compound; space group; functional; formation energy [eV per atom]
In31RuTe16Se32; Cm; r2SCAN+rVV10; -0.54
YNiGa; Pnma; r2SCAN; -0.66
Y3ScO6; R-3; r2SCAN+rVV10; -3.92
Ca6N3HI2; P-3m1; HSE06; -1.06
Lu2UO6; Immm; r2SCAN; -3.69
AgMgGaTe3; Cm; HSE06; -0.59
Ca48AlGe7O64; Fm-3m; r2SCAN; -2.96
SrNiIr; Imma; r2SCAN+rVV10; -0.17